* (1̄11) facet of monoclinic HfO₂ bearing 2.3 terminal and 2.3 bridging hydroxyl (OH) groups per square nanometer, reaction MoO2Cl2 → MoO2Cl* + Cl*, simulation cell cross-section 1.31 nm²: r2SCAN+rVV10 (remark: other bonds change too) Mo–O bond length of the newly formed bond in the product 1.88 Å, Cl–Hf bond length of the newly formed bond in the product 2.48 Å
* breaking of the Mo-O bond in a cluster model of MoO₃, MoO₂(OH)-OMoO₂OH, on reaction with HF₂⁻ in the aqueous phase, pathway with the entering group first bound to the metal, at 1 M etchant with 3 more explicit waters: LC-ωPBE-D3(BJ)/SMD//B3LYP-D4 (remark: this method missed its lab check; the change with temperature is unreliable; rough, as its top isn't a saddle; the metal has fewer neighbors than in many solids, so may react far more easily than its film; the metal may hold too few waters; ωB97M-V's barriers on metals are below measured ones; forms with a further bridge, which can be much lower, were left out) base-10 logarithm of the per-bond Eyring rate in s⁻¹ at 80 °C and an etchant concentration of 1 mol L⁻¹ 7.6
* isolated system of one neutral selenium atom and one neutral zirconium atom, head-on impact, CM-frame energies, lowest electronic state obtained: scalar-relativistic Hartree-Fock (remark: not checked against measurements) distance of closest approach r0 at E = 1 eV 1.901 Å, distance of closest approach r0 at E = 3 eV 1.827 Å, distance of closest approach r0 at E = 10 eV 1.662 Å, distance of closest approach r0 at E = 30 eV 1.434 Å, distance of closest approach r0 at E = 100 eV 1.138 Å, distance of closest approach r0 at E = 300 eV 0.869 Å
* isolated system of one neutral bromine atom and one neutral silver atom, lab energies for Ag on stationary Br, classical scattering off the repulsive wall of the lowest electronic state found: scalar-relativistic r2SCAN (remark: not checked against measurements) nuclear stopping cross section at 235 eV 524 eV Å², nuclear stopping cross section at 705 eV 1030 eV Å², nuclear stopping cross section at 2350 eV 1930 eV Å², nuclear stopping cross section at 7050 eV 3020 eV Å²
* first intermediate in the aqueous cleavage of the Ge-N bond of Ge(OH)3-NHGe(OH)3 (a cluster model of the oxidised surface of a nitride of Ge) by F⁻, 3 further explicit waters, etchant at 1 mol/L, associative path; at this point: adduct: ωB97M-V/SMD//B3LYP-D4 Wiberg index of the scissile Ge–N bond to the leaving group 0.74, IAO atomic charge at the Ge centre 1.71 e, IAO partial charge of the leaving nitrogen atom -1.08 e, Wiberg bond index of the newly formed Ge–F bond 0.44
* amorphous phase of In-Ga-Zn-O with 1:3:6 cation stoichiometry, Zn atom (bonded to 5 O at 2.02 to 2.31 Å), pristine, quenched model 1: HSE06 on r2SCAN geometries (remark: such values missed their lab check; a learned potential made the glass) zinc-67 quadrupolar coupling C_Q -17.2 MHz
* β-Si₃N₄, Hᵢ center, μ_tot(q = +1) = 0 μB, μ_tot(q = 0) = 1 μB, q = 0 in a metastable atomic configuration: HISS (remark: one charge is never the lowest (negative U); such values missed their lab check) vertical photoionization energy for electron emission from charge state 0 2.69 eV, Eem^vert (h⁺ capture, initial q = 0) 3.93 eV
* the gas-phase dissociative ionization e⁻ + Te(SiH3)Cl → Te(SiH3)⁺ + Cl + 2 e⁻: B2GP-PLYP-D3(BJ)//ωB97X-D3(BJ) (remark: not checked against measurements) 0 K thermochemical limit for the reaction 10.91 eV